## the second transition state in the aqueous oxidation of the Si-H bond of Si-H at a corner of a ten-atom cage cut from silicon and capped with H, as on a (111) face (a cluster model of silicon) by H2O2 with NH3, 3 further explicit waters, etchant at 1 mol/L, its parts already together, multistep oxidation; at this point: H-O forms, Si-H breaks, O-O breaks and H transfer
B3LYP-D4/C-PCM results
Si-H distance (bond to the leaving group): 1.588 Å
magnitude of the imaginary frequency: 658 cm-1

## the transition state in the aqueous cleavage of the Si-H bond of Si(GeH3)3-H (a cluster model of SiGe) by water (helped by H3PO4), 3 further explicit waters, etchant at 1 mol/L, direct path with no adduct; at this point: Si-O forms, Si-H breaks and 4 H transfers
B3LYP-D4/C-PCM results
Si-H distance (bond to the leaving group): 1.749 Å
magnitude of the imaginary frequency: 839 cm-1
Si-O distance (forming bond): 2.025 Å
angle between the forming bond and the bond to the leaving group: 177 degrees

## first intermediate in the aqueous cleavage of the Si-H bond of SiH(NH2)2-H (a cluster model of hydrogen-rich nitride or polysilazane) by OH⁻, 3 further explicit waters, etchant at 1 mol/L, associative path; at this point: adduct
B3LYP-D4/C-PCM results
Si-H distance (bond to the leaving group): 1.571 Å
Si-O distance (new bond): 1.832 Å
angle between the new bond and the bond to the leaving group: 176 degrees

## insertion channel of the gas-phase SiHCl + SiH3N(CH3)2 reaction leading to CH3N(CH3)SiH2SiH2Cl
ωB97X-D3(BJ) results
Si-H distance (broken bond, in the product): 3.23 Å
Si-H Mayer bond order (broken bond, in the product): 0.00
Si-Si distance (new bond in the product): 2.34 Å
Si-Si Mayer bond order (new bond in the product): 0.91
Si-H distance (new bond in the product): 1.49 Å
Si-H Mayer bond order (new bond in the product): 0.95